Relaxed structures from a DFT study of Nb on Si's site at the Si core of the basal 90° Shockley partial in SiC (P63mc)

They can include metastable forms and reference structures, such as a clean host or a free molecule. Learned potentials proposed many of the starting structures, and made any amorphous part.

The defect in the dipole's cell (C448NbSi447, net moment 1 μB), relaxed in r2SCAN:
896
Lattice="19.5527 -20.1928 -1.5565 17.7566 20.1928 1.5522 0 0 12.3107" pbc="T T T"
Si 8.973 -2.386 -0.185
C 8.888 -5.506 -0.063
Si 30.445 -2.092 -0.05
C 17.591 -17.961 -0.013
Si 19.38 -17.34 -0.009
C 19.461 -15.447 -0.01
Si 15.948 -14.788 -0.011
Si 21.248 -14.823 -0.012
C 15.973 -12.9 -0.011
C 21.285 -12.921 -0.014
Si 14.207 -12.274 -0.011
Si 19.513 -12.288 -0.012
Si 24.853 -12.308 -0.02
C 14.203 -10.401 -0.012
C 19.517 -10.397 -0.012
C 24.863 -10.396 -0.014
Si 12.427 -9.791 -0.013
Si 17.739 -9.766 -0.011
Si 23.077 -9.761 -0.013
Si 28.431 -9.754 -0.016
C 12.408 -7.917 -0.019
C 17.713 -7.874 -0.011
C 23.062 -7.855 -0.01
C 28.44 -7.819 -0.009
Si 8.881 -7.355 -0.035
Si 14.166 -7.283 -0.012
Si 19.481 -7.243 -0.01
Si 24.84 -7.211 -0.012
Si 30.237 -7.201 -0.02
C 14.124 -5.406 -0.009
C 19.423 -5.354 -0.009
C 24.793 -5.313 -0.009
C 30.269 -5.286 -0.027
Si 10.642 -4.888 -0.019
Si 5.411 -4.814 -0.022
Si 15.867 -4.749 -0.007
Si 21.185 -4.71 -0.011
Si 32.095 -4.682 -0.019
Si 26.569 -4.645 -0.013
C 10.651 -3.056 -0.009
C 5.495 -2.927 -0.019
C 15.766 -2.858 0
C 21.065 -2.815 -0.014
C 26.417 -2.77 -0.038
C 32.217 -2.778 -0.038
Si 13.983 -2.254 0.003
Si 3.796 -2.238 0.01
Si 19.251 -2.2 -0.007
Si 24.585 -2.137 -0.018
C 13.781 -0.366 0.027
C 19.047 -0.314 -0.003
C 36.024 -0.301 -0.007
C 4.061 -0.345 0.071
Si 5.936 0.244 0.122
Si 11.988 0.23 0.07
Si 27.202 0.507 0.388
Si 9.405 0.205 1.201
C 8.073 -3.029 1.363
Si 25.085 0.509 1.413
C 8.968 2.097 1.412
C 20.24 -17.978 1.533
C 22.124 -15.465 1.529
C 16.814 -15.428 1.528
Si 18.59 -14.806 1.527
Si 23.923 -14.85 1.521
C 13.327 -12.88 1.529
C 18.625 -12.911 1.527
C 23.954 -12.938 1.521
Si 16.858 -12.279 1.527
Si 22.178 -12.297 1.525
C 11.548 -10.411 1.527
C 16.858 -10.397 1.527
C 22.187 -10.398 1.527
C 27.539 -10.404 1.521
Si 9.771 -9.809 1.524
Si 15.082 -9.776 1.527
Si 20.403 -9.764 1.528
Si 25.76 -9.75 1.524
C 9.762 -7.945 1.511
C 15.057 -7.894 1.526
C 20.381 -7.866 1.529
C 25.759 -7.823 1.528
Si 11.526 -7.326 1.526
Si 16.817 -7.257 1.529
Si 22.155 -7.231 1.529
Si 27.546 -7.166 1.532
C 6.257 -5.458 1.515
C 11.505 -5.465 1.529
C 16.763 -5.372 1.531
C 22.099 -5.338 1.531
C 27.545 -5.206 1.542
Si 8.029 -4.878 1.457
Si 13.237 -4.787 1.529
Si 18.516 -4.728 1.531
Si 23.87 -4.686 1.531
Si 29.421 -4.639 1.529
C 2.896 -2.872 1.541
C 13.163 -2.896 1.541
C 18.4 -2.834 1.534
C 23.742 -2.791 1.532
C 29.658 -2.766 1.513
Si 6.375 -2.358 1.526
Si 11.393 -2.311 1.525
Si 16.601 -2.217 1.541
Si 21.914 -2.181 1.531
Si 33.145 -2.168 1.524
C 21.683 -0.296 1.53
C 33.381 -0.274 1.502
Si 19.885 0.326 1.54
Si 35.179 0.34 1.524
Si 29.985 0.439 1.534
C 14.38 2.179 1.55
C 19.722 2.219 1.542
Si 5.187 2.798 1.544
Si 10.752 2.759 1.515
Si 16.151 2.822 1.545
Si 21.467 2.862 1.541
Si 31.88 2.911 1.545
C 5.252 4.699 1.535
C 10.688 4.662 1.53
C 16.066 4.713 1.542
C 21.395 4.747 1.546
C 31.932 4.791 1.544
Si 7.059 5.31 1.508
Si 12.469 5.318 1.539
Si 17.837 5.355 1.543
Si 28.427 5.456 1.55
C 7.078 7.233 1.526
C 12.443 7.23 1.54
C 17.798 7.25 1.543
C 23.118 7.278 1.548
C 28.426 7.32 1.544
Si 10.654 7.858 1.536
Si 16.013 7.871 1.542
Si 21.342 7.885 1.545
Si 26.651 7.913 1.549
C 10.657 9.778 1.54
C 16.007 9.766 1.543
C 21.329 9.763 1.542
C 26.643 9.774 1.539
Si 14.23 10.405 1.542
Si 19.559 10.395 1.543
Si 24.867 10.38 1.54
C 24.865 12.248 1.535
C 14.253 12.311 1.545
C 19.573 12.286 1.544
Si 16.043 12.931 1.545
Si 21.349 12.897 1.541
C 16.102 14.825 1.547
C 21.392 14.779 1.542
Si 17.898 15.45 1.548
Si 16.272 17.996 1.549
Nb 27.65 -2.166 1.606
C 11.154 -0.42 1.592
C 1.354 -0.316 1.55
C 16.385 -0.331 1.558
Si 3.159 0.303 1.567
Si 14.566 0.285 1.583
C 3.36 2.195 1.55
C 30.114 2.317 1.56
C 24.918 2.368 1.554
Si 26.67 2.979 1.606
C 26.667 4.838 1.576
Si 23.147 5.399 1.552
C 18.017 17.346 1.554
C 6.748 -0.522 1.758
C 28.256 -0.152 1.764
C 8.279 -0.527 2.471
Si 8.808 -2.358 2.905
Si 8.881 -7.342 3.045
C 8.877 -5.481 3.02
Si 10.615 -4.832 3.049
C 24.387 -0.244 3.01
C 30.855 -0.233 3.028
Si 7.944 2.721 2.971
C 7.956 4.644 3.025
C 17.586 -17.961 3.068
Si 19.376 -17.339 3.07
C 19.458 -15.447 3.067
Si 15.955 -14.779 3.068
Si 21.245 -14.822 3.066
C 15.978 -12.895 3.067
C 21.283 -12.921 3.065
Si 14.209 -12.276 3.069
Si 19.511 -12.288 3.066
Si 24.855 -12.31 3.057
C 14.205 -10.404 3.067
C 19.517 -10.397 3.067
C 24.865 -10.396 3.062
Si 12.43 -9.796 3.065
Si 17.738 -9.767 3.067
Si 23.079 -9.76 3.065
Si 28.431 -9.753 3.061
C 12.414 -7.927 3.06
C 17.712 -7.875 3.068
C 23.065 -7.852 3.067
C 28.44 -7.817 3.069
Si 14.168 -7.284 3.063
Si 19.48 -7.244 3.068
Si 24.845 -7.206 3.068
Si 30.237 -7.2 3.074
C 14.127 -5.407 3.064
C 19.421 -5.355 3.071
C 24.802 -5.304 3.071
C 30.269 -5.285 3.085
Si 5.411 -4.819 3.064
Si 15.866 -4.747 3.07
Si 21.183 -4.712 3.07
Si 32.101 -4.689 3.075
Si 26.58 -4.631 3.107
C 5.5 -2.941 3.072
C 10.574 -2.937 3.056
C 15.762 -2.853 3.078
C 21.059 -2.819 3.072
C 32.231 -2.796 3.091
Si 3.791 -2.248 3.08
Si 13.974 -2.247 3.085
Si 19.248 -2.201 3.074
Si 24.604 -2.13 3.071
Si 30.476 -2.096 3.072
C 13.695 -0.365 3.14
C 3.978 -0.349 3.11
C 19.037 -0.316 3.073
C 36.014 -0.299 3.076
Si 5.77 0.241 3.145
Si 0.515 0.323 3.094
Si 17.24 0.311 3.086
Si 22.54 0.357 3.052
Si 32.593 0.371 3.057
C 6.072 2.132 3.067
C 11.661 2.122 3.086
C 17.067 2.205 3.082
C 22.351 2.244 3.082
C 32.727 2.264 3.079
Si 2.494 2.832 3.093
Si 13.451 2.784 3.089
Si 18.822 2.843 3.079
Si 24.072 2.921 3.101
Si 34.499 2.876 3.078
Si 29.29 3.006 3.097
C 13.376 4.683 3.08
C 18.74 4.73 3.081
C 24.031 4.794 3.101
C 29.305 4.855 3.086
Si 9.76 5.282 3.064
Si 15.156 5.337 3.082
Si 20.5 5.372 3.083
Si 25.784 5.44 3.108
Si 31.076 5.44 3.083
C 9.758 7.212 3.074
C 15.122 7.24 3.081
C 20.463 7.26 3.083
C 25.77 7.307 3.092
Si 7.978 7.867 3.068
Si 13.333 7.863 3.081
Si 18.683 7.877 3.082
Si 23.994 7.9 3.086
Si 29.31 7.918 3.083
C 13.332 9.77 3.082
C 18.672 9.764 3.081
C 23.983 9.767 3.08
Si 11.554 10.424 3.08
Si 16.899 10.4 3.082
Si 22.211 10.388 3.081
C 11.57 12.348 3.083
C 16.921 12.298 3.083
C 22.217 12.268 3.08
Si 18.702 12.918 3.083
Si 23.99 12.866 3.073
Si 13.369 12.956 3.082
C 18.758 14.807 3.086
C 13.418 14.857 3.083
Si 20.543 15.427 3.084
Si 15.231 15.47 3.085
C 15.35 17.368 3.087
Si 18.921 17.98 3.094
C 26.417 -2.739 3.202
Si 11.818 0.221 3.187
C 27.538 2.381 3.159
Si 27.914 0.577 3.475
Si 8.341 0.214 4.292
C 8.059 -3.008 4.496
Si 29.998 0.545 4.489
C 8.797 2.083 4.502
C 20.239 -17.977 4.608
C 22.123 -15.463 4.603
C 16.809 -15.433 4.607
Si 18.588 -14.809 4.607
Si 23.922 -14.848 4.596
C 13.323 -12.889 4.608
C 18.624 -12.913 4.606
C 23.954 -12.937 4.596
Si 16.857 -12.281 4.607
Si 22.178 -12.295 4.602
C 11.548 -10.411 4.604
C 16.857 -10.398 4.607
C 22.188 -10.396 4.605
C 27.538 -10.405 4.597
Si 9.771 -9.81 4.599
Si 15.081 -9.775 4.605
Si 20.405 -9.763 4.605
Si 25.758 -9.752 4.602
C 9.763 -7.947 4.584
C 15.056 -7.891 4.604
C 20.384 -7.863 4.607
C 25.756 -7.829 4.606
Si 11.525 -7.324 4.589
Si 16.817 -7.257 4.607
Si 22.159 -7.227 4.607
Si 27.541 -7.178 4.614
C 6.258 -5.464 4.597
C 11.503 -5.459 4.582
C 16.762 -5.372 4.609
C 22.106 -5.331 4.61
C 27.531 -5.248 4.629
Si 8.021 -4.869 4.556
Si 13.243 -4.798 4.603
Si 18.515 -4.727 4.61
Si 23.878 -4.672 4.611
Si 29.336 -4.6 4.601
C 2.899 -2.866 4.621
C 13.177 -2.918 4.612
C 18.398 -2.835 4.614
C 23.75 -2.772 4.62
C 29.336 -2.624 4.585
Si 11.412 -2.364 4.625
Si 6.379 -2.299 4.608
Si 16.601 -2.217 4.617
Si 21.915 -2.176 4.613
Si 33.156 -2.17 4.616
C 1.369 -0.316 4.641
C 16.399 -0.331 4.624
C 21.679 -0.295 4.584
C 33.383 -0.277 4.613
Si 14.591 0.288 4.64
Si 19.882 0.327 4.604
Si 35.176 0.341 4.62
Si 25.114 0.386 4.6
C 3.374 2.189 4.634
C 14.395 2.181 4.623
C 19.716 2.22 4.617
C 24.96 2.283 4.634
C 30.154 2.397 4.627
Si 10.683 2.687 4.598
Si 5.207 2.784 4.627
Si 16.159 2.825 4.621
Si 21.46 2.863 4.618
Si 31.904 2.942 4.62
C 10.655 4.622 4.609
C 5.259 4.689 4.615
C 16.071 4.715 4.619
C 21.392 4.749 4.622
C 31.947 4.813 4.62
Si 7.066 5.297 4.587
Si 12.452 5.298 4.615
Si 17.84 5.356 4.62
Si 23.141 5.412 4.628
Si 28.427 5.448 4.634
C 7.081 7.225 4.603
C 12.435 7.219 4.617
C 17.799 7.251 4.62
C 23.115 7.286 4.625
C 28.426 7.316 4.625
Si 10.652 7.859 4.613
Si 16.014 7.871 4.619
Si 21.34 7.888 4.622
Si 26.651 7.912 4.627
C 10.656 9.779 4.617
C 16.007 9.766 4.62
C 21.327 9.765 4.62
C 26.642 9.772 4.616
Si 14.231 10.407 4.619
Si 19.558 10.395 4.621
Si 24.868 10.382 4.617
C 14.253 12.314 4.621
C 19.572 12.285 4.621
C 24.866 12.252 4.612
Si 16.043 12.932 4.622
Si 21.347 12.896 4.62
C 16.101 14.826 4.624
C 21.391 14.777 4.621
Si 17.898 15.452 4.626
C 18.016 17.35 4.632
Si 16.268 17.997 4.631
Si 27.348 -2.06 4.691
C 6.596 -0.402 4.687
Si 3.187 0.298 4.667
Si 26.671 2.974 4.68
C 26.664 4.834 4.652
C 11.023 -0.534 4.836
C 26.893 -0.227 4.799
C 9.482 -0.554 5.513
Si 8.973 -2.386 5.97
C 17.588 -17.963 6.143
Si 19.378 -17.341 6.147
C 19.459 -15.448 6.145
Si 15.942 -14.794 6.145
Si 21.247 -14.823 6.144
C 15.97 -12.904 6.144
C 21.284 -12.921 6.142
Si 14.206 -12.275 6.144
Si 19.512 -12.288 6.144
Si 24.853 -12.308 6.135
C 14.202 -10.402 6.143
C 19.518 -10.397 6.144
C 24.864 -10.397 6.14
Si 12.427 -9.791 6.142
Si 17.739 -9.766 6.145
Si 23.081 -9.756 6.143
Si 28.433 -9.759 6.138
C 12.407 -7.918 6.137
C 17.713 -7.874 6.145
C 23.07 -7.845 6.145
C 28.442 -7.831 6.145
Si 8.881 -7.355 6.12
Si 14.166 -7.283 6.143
Si 19.481 -7.243 6.146
Si 24.852 -7.197 6.145
Si 30.235 -7.202 6.136
C 8.888 -5.506 6.092
C 14.123 -5.406 6.146
C 19.423 -5.353 6.148
C 30.26 -5.283 6.13
Si 10.642 -4.888 6.136
Si 5.411 -4.814 6.134
Si 15.866 -4.749 6.149
Si 21.185 -4.709 6.148
Si 32.085 -4.686 6.141
C 10.651 -3.056 6.146
C 5.495 -2.927 6.136
C 32.171 -2.781 6.135
Si 30.38 -2.104 6.121
C 24.229 -0.262 6.105
C 30.661 -0.215 6.088
Si 22.483 0.348 6.13
Si 32.513 0.373 6.129
C 11.688 2.123 6.141
Si 7.955 2.725 6.09
C 7.96 4.647 6.125
Si 9.76 5.286 6.143
Si 7.979 7.867 6.145
C 24.82 -5.284 6.15
Si 26.612 -4.617 6.187
C 15.764 -2.857 6.156
C 21.059 -2.814 6.151
Si 13.982 -2.254 6.158
Si 3.797 -2.238 6.165
Si 19.247 -2.199 6.153
Si 24.62 -2.118 6.169
C 13.78 -0.366 6.182
C 4.061 -0.345 6.226
C 19.046 -0.313 6.154
C 36.025 -0.302 6.152
Si 11.988 0.23 6.226
Si 0.511 0.324 6.168
Si 17.234 0.311 6.167
C 6.103 2.141 6.183
C 17.064 2.204 6.163
C 22.344 2.244 6.153
C 32.708 2.259 6.158
C 27.518 2.353 6.231
Si 2.491 2.835 6.167
Si 13.464 2.796 6.153
Si 18.822 2.84 6.16
Si 24.066 2.93 6.156
Si 29.273 2.948 6.179
Si 34.49 2.87 6.16
C 13.381 4.69 6.155
C 18.74 4.728 6.16
C 24.028 4.799 6.16
C 29.295 4.821 6.171
Si 15.159 5.34 6.156
Si 20.5 5.371 6.161
Si 25.783 5.441 6.184
Si 31.066 5.426 6.161
C 9.759 7.214 6.151
C 15.123 7.241 6.157
C 20.463 7.26 6.161
C 25.769 7.307 6.169
Si 13.334 7.862 6.155
Si 18.683 7.877 6.16
Si 23.993 7.9 6.164
Si 29.31 7.919 6.161
C 13.334 9.768 6.157
C 18.672 9.764 6.16
C 23.983 9.767 6.157
Si 11.556 10.418 6.157
Si 16.899 10.399 6.16
Si 22.211 10.388 6.158
C 11.575 12.336 6.161
C 16.92 12.298 6.161
C 22.217 12.268 6.157
Si 18.702 12.918 6.161
Si 23.991 12.863 6.153
Si 13.372 12.951 6.163
C 13.425 14.849 6.167
C 18.758 14.808 6.163
Si 20.544 15.429 6.163
Si 15.234 15.468 6.166
C 15.357 17.365 6.174
Si 18.923 17.98 6.175
C 26.555 -2.683 6.262
Si 5.937 0.244 6.277
Si 27.17 0.537 6.531
Si 9.405 0.205 7.356
C 8.073 -3.029 7.518
Si 8.029 -4.878 7.612
Si 25.077 0.53 7.562
C 8.968 2.097 7.568
C 20.24 -17.979 7.688
C 22.124 -15.465 7.684
C 16.81 -15.431 7.683
Si 18.588 -14.808 7.682
Si 23.923 -14.85 7.676
C 13.326 -12.882 7.684
C 18.624 -12.912 7.682
C 23.954 -12.938 7.676
Si 16.857 -12.281 7.682
Si 22.179 -12.295 7.68
C 11.547 -10.412 7.682
C 16.857 -10.398 7.682
C 22.188 -10.395 7.681
C 27.539 -10.407 7.676
Si 9.771 -9.809 7.68
Si 15.081 -9.777 7.682
Si 20.405 -9.763 7.683
Si 25.759 -9.753 7.679
C 9.762 -7.945 7.667
C 15.057 -7.894 7.681
C 20.384 -7.863 7.684
C 25.759 -7.831 7.683
Si 11.526 -7.326 7.681
Si 16.817 -7.257 7.684
Si 22.16 -7.227 7.684
Si 27.547 -7.188 7.687
C 6.257 -5.458 7.671
C 11.505 -5.465 7.684
C 16.762 -5.373 7.687
C 22.107 -5.332 7.686
C 27.554 -5.268 7.698
Si 13.236 -4.787 7.684
Si 18.514 -4.727 7.687
Si 23.88 -4.677 7.687
Si 29.384 -4.654 7.685
C 2.898 -2.872 7.696
C 13.163 -2.896 7.696
C 18.394 -2.834 7.69
C 23.758 -2.783 7.69
C 29.456 -2.757 7.684
Si 6.375 -2.358 7.681
Si 11.393 -2.311 7.681
Si 16.598 -2.217 7.697
Si 21.92 -2.178 7.688
Si 33.125 -2.171 7.681
C 11.154 -0.42 7.747
C 1.356 -0.316 7.706
C 16.384 -0.331 7.714
C 21.686 -0.294 7.687
C 33.374 -0.279 7.659
Si 3.16 0.303 7.723
Si 14.565 0.286 7.738
Si 19.886 0.327 7.696
Si 35.174 0.338 7.681
Si 29.934 0.396 7.683
C 3.36 2.195 7.706
C 14.379 2.179 7.705
C 19.722 2.22 7.698
C 30.089 2.289 7.716
C 24.912 2.382 7.709
Si 5.187 2.798 7.699
Si 10.752 2.759 7.67
Si 16.151 2.822 7.701
Si 21.467 2.863 7.696
Si 31.864 2.896 7.701
C 5.252 4.699 7.69
C 10.688 4.662 7.685
C 16.067 4.713 7.697
C 21.396 4.747 7.701
C 26.666 4.844 7.732
C 31.924 4.781 7.699
Si 7.059 5.31 7.663
Si 12.469 5.318 7.694
Si 17.837 5.355 7.698
Si 23.147 5.4 7.708
Si 28.427 5.457 7.705
C 7.078 7.233 7.68
C 12.444 7.229 7.695
C 17.798 7.25 7.698
C 23.118 7.279 7.703
C 28.426 7.321 7.699
Si 10.655 7.857 7.692
Si 16.013 7.871 7.698
Si 21.342 7.885 7.7
Si 26.65 7.913 7.705
C 10.658 9.775 7.695
C 16.007 9.765 7.698
C 21.329 9.763 7.698
C 26.643 9.774 7.694
Si 14.23 10.404 7.698
Si 19.559 10.395 7.698
Si 24.867 10.38 7.696
C 24.865 12.248 7.69
C 14.254 12.31 7.7
C 19.573 12.285 7.699
Si 16.043 12.93 7.701
Si 21.349 12.897 7.697
C 16.102 14.824 7.704
C 21.392 14.779 7.698
Si 17.898 15.45 7.704
C 18.017 17.346 7.712
Si 16.272 17.996 7.709
Si 27.659 -2.091 7.762
Si 26.665 2.988 7.762
C 6.748 -0.522 7.913
C 28.162 -0.239 7.894
C 8.279 -0.527 8.627
Si 8.808 -2.358 9.061
Si 7.944 2.721 9.126
C 17.586 -17.961 9.22
Si 19.376 -17.339 9.224
C 19.458 -15.447 9.222
Si 15.954 -14.78 9.223
Si 21.245 -14.822 9.221
C 15.978 -12.896 9.223
C 21.283 -12.92 9.219
Si 14.208 -12.277 9.224
Si 19.511 -12.288 9.221
Si 24.855 -12.311 9.212
C 14.205 -10.404 9.222
C 19.517 -10.397 9.221
C 24.865 -10.399 9.217
Si 12.43 -9.796 9.22
Si 17.738 -9.767 9.222
Si 23.081 -9.757 9.22
Si 28.433 -9.759 9.217
C 12.414 -7.928 9.215
C 17.712 -7.875 9.222
C 23.07 -7.846 9.222
C 28.442 -7.833 9.225
Si 8.881 -7.342 9.201
Si 14.168 -7.284 9.218
Si 19.48 -7.244 9.223
Si 24.853 -7.2 9.222
Si 30.235 -7.203 9.228
C 8.877 -5.481 9.175
C 14.126 -5.407 9.219
C 19.421 -5.355 9.224
C 24.822 -5.29 9.222
C 30.263 -5.285 9.237
Si 5.412 -4.819 9.22
Si 10.615 -4.832 9.204
Si 15.865 -4.747 9.226
Si 21.183 -4.711 9.223
Si 32.092 -4.694 9.227
Si 26.615 -4.623 9.224
C 5.501 -2.941 9.228
C 10.574 -2.937 9.211
C 15.761 -2.853 9.233
C 21.055 -2.819 9.22
C 32.191 -2.799 9.232
C 26.564 -2.691 9.215
Si 3.792 -2.248 9.235
Si 13.973 -2.247 9.241
Si 19.246 -2.201 9.227
Si 24.664 -2.125 9.197
Si 30.416 -2.109 9.224
C 19.038 -0.316 9.228
C 36.015 -0.3 9.229
C 24.406 -0.241 9.16
C 30.829 -0.246 9.173
Si 0.515 0.322 9.248
Si 17.24 0.311 9.241
Si 22.549 0.357 9.206
Si 32.574 0.363 9.208
C 6.073 2.132 9.222
C 11.661 2.122 9.241
C 17.067 2.205 9.237
C 22.353 2.244 9.238
C 32.718 2.258 9.233
Si 2.494 2.832 9.247
Si 13.451 2.784 9.245
Si 18.823 2.843 9.235
Si 34.493 2.872 9.232
C 7.956 4.644 9.181
C 13.376 4.683 9.235
C 18.74 4.73 9.236
C 29.302 4.851 9.24
Si 9.76 5.282 9.219
Si 15.156 5.336 9.237
Si 20.5 5.372 9.239
Si 31.072 5.437 9.238
C 9.759 7.211 9.229
C 15.122 7.24 9.237
C 20.463 7.26 9.238
C 25.77 7.308 9.248
Si 7.978 7.865 9.223
Si 13.333 7.862 9.236
Si 18.683 7.877 9.237
Si 23.994 7.9 9.242
Si 29.31 7.918 9.239
C 13.332 9.769 9.237
C 18.673 9.764 9.237
C 23.983 9.767 9.236
Si 11.553 10.422 9.235
Si 16.9 10.399 9.237
Si 22.211 10.388 9.236
C 11.569 12.347 9.238
C 16.921 12.297 9.238
C 22.217 12.268 9.235
Si 18.702 12.917 9.238
Si 23.99 12.866 9.229
Si 13.369 12.953 9.237
C 18.759 14.806 9.241
C 13.415 14.854 9.238
Si 20.544 15.426 9.239
Si 15.228 15.468 9.241
C 15.338 17.367 9.242
Si 18.923 17.979 9.249
C 13.694 -0.365 9.295
C 3.979 -0.35 9.265
Si 5.77 0.241 9.301
Si 11.818 0.221 9.342
C 27.531 2.373 9.308
Si 24.071 2.925 9.259
Si 29.281 2.999 9.251
C 24.031 4.797 9.258
Si 25.783 5.441 9.265
Si 27.884 0.561 9.605
Si 8.341 0.214 10.448
Si 29.983 0.545 10.633
C 9.763 -7.947 10.74
Si 11.525 -7.324 10.745
C 11.503 -5.459 10.737
Si 8.021 -4.869 10.711
C 8.059 -3.008 10.651
C 23.757 -2.776 10.733
Si 21.92 -2.178 10.749
C 21.685 -0.296 10.736
C 8.797 2.083 10.657
Si 7.066 5.297 10.742
C 20.239 -17.977 10.762
C 22.123 -15.463 10.758
C 16.811 -15.431 10.761
Si 18.589 -14.808 10.762
Si 23.922 -14.848 10.751
C 13.323 -12.888 10.763
C 18.624 -12.912 10.761
C 23.954 -12.937 10.752
Si 16.858 -12.279 10.762
Si 22.178 -12.296 10.756
C 11.548 -10.412 10.759
C 16.857 -10.397 10.761
C 22.187 -10.397 10.758
C 27.538 -10.406 10.754
Si 9.772 -9.81 10.754
Si 15.081 -9.775 10.76
Si 20.405 -9.763 10.76
Si 25.758 -9.754 10.756
C 15.056 -7.891 10.759
C 20.383 -7.864 10.761
C 25.756 -7.832 10.761
Si 16.817 -7.257 10.761
Si 22.159 -7.228 10.761
Si 27.542 -7.182 10.761
C 6.258 -5.464 10.752
C 16.762 -5.372 10.764
C 22.106 -5.333 10.76
C 27.531 -5.257 10.768
Si 13.243 -4.798 10.759
Si 18.515 -4.728 10.764
Si 23.878 -4.677 10.755
Si 29.337 -4.603 10.765
C 2.899 -2.866 10.775
C 13.177 -2.918 10.768
C 18.398 -2.835 10.767
C 29.34 -2.628 10.768
Si 11.412 -2.364 10.781
Si 6.379 -2.299 10.764
Si 16.601 -2.217 10.772
Si 33.159 -2.17 10.752
Si 27.345 -2.072 10.813
C 6.597 -0.402 10.842
C 1.369 -0.316 10.796
C 16.399 -0.331 10.779
C 33.38 -0.277 10.759
Si 3.187 0.298 10.822
Si 14.591 0.288 10.795
Si 19.885 0.327 10.758
Si 35.175 0.341 10.77
Si 25.12 0.383 10.759
C 3.374 2.189 10.789
C 14.395 2.181 10.778
C 19.718 2.219 10.773
C 24.96 2.28 10.79
C 30.148 2.394 10.778
Si 10.683 2.687 10.753
Si 5.207 2.783 10.782
Si 16.159 2.825 10.776
Si 21.461 2.862 10.774
Si 31.9 2.94 10.774
Si 26.673 2.967 10.836
C 10.655 4.622 10.765
C 5.259 4.689 10.77
C 16.071 4.715 10.775
C 21.393 4.748 10.778
C 26.664 4.829 10.807
C 31.945 4.811 10.775
Si 12.452 5.298 10.771
Si 17.84 5.356 10.775
Si 23.141 5.411 10.785
Si 28.427 5.446 10.788
C 7.081 7.225 10.759
C 12.436 7.218 10.772
C 17.799 7.251 10.776
C 23.115 7.286 10.781
C 28.426 7.314 10.78
Si 10.653 7.857 10.769
Si 16.014 7.871 10.775
Si 21.34 7.887 10.778
Si 26.651 7.911 10.783
C 10.658 9.775 10.772
C 16.008 9.766 10.775
C 21.328 9.765 10.775
C 26.643 9.772 10.772
Si 14.231 10.406 10.775
Si 19.558 10.395 10.776
Si 24.868 10.382 10.773
C 14.253 12.313 10.776
C 19.573 12.285 10.777
C 24.866 12.252 10.767
Si 16.043 12.931 10.777
Si 21.348 12.896 10.775
C 16.102 14.825 10.777
C 21.392 14.777 10.776
Si 17.898 15.451 10.78
C 18.017 17.349 10.784
Si 16.269 17.996 10.78
C 11.023 -0.534 10.991
C 26.897 -0.239 10.956
C 9.482 -0.554 11.668
C 30.675 -0.2 12.236
Si 7.955 2.725 12.245
C 24.233 -0.27 12.259
Si 0.51 0.324 12.322
Si 17.235 0.311 12.321
Si 22.486 0.346 12.286
Si 32.522 0.38 12.278
C 6.103 2.141 12.338
C 11.688 2.123 12.297
C 17.065 2.204 12.318
C 22.346 2.242 12.309
C 32.714 2.265 12.31
Si 2.492 2.835 12.322
Si 13.464 2.796 12.308
Si 18.822 2.84 12.314
Si 24.069 2.925 12.314
Si 29.275 2.948 12.334
Si 34.494 2.872 12.313
C 7.96 4.647 12.28
C 13.381 4.69 12.31
C 18.74 4.728 12.315
C 24.029 4.795 12.317
C 29.296 4.821 12.326
Si 9.76 5.286 12.299
Si 15.159 5.34 12.312
Si 20.5 5.37 12.317
Si 25.784 5.436 12.339
Si 31.067 5.427 12.316
C 9.759 7.214 12.306
C 15.123 7.241 12.313
C 20.463 7.26 12.316
C 25.77 7.305 12.324
Si 7.979 7.866 12.301
Si 13.334 7.862 12.31
Si 18.683 7.877 12.315
Si 23.994 7.899 12.319
Si 29.31 7.919 12.316
C 13.334 9.767 12.312
C 18.672 9.764 12.315
C 23.983 9.766 12.313
Si 11.556 10.417 12.312
Si 16.899 10.399 12.315
Si 22.211 10.387 12.314
C 11.576 12.335 12.315
C 16.92 12.298 12.316
C 22.217 12.267 12.313
Si 18.702 12.918 12.316
Si 23.991 12.863 12.308
Si 13.372 12.95 12.316
C 13.425 14.849 12.317
C 18.758 14.808 12.318
Si 20.544 15.429 12.318
Si 15.234 15.468 12.317
C 15.359 17.365 12.316
Si 18.923 17.98 12.328
C 27.52 2.343 12.385
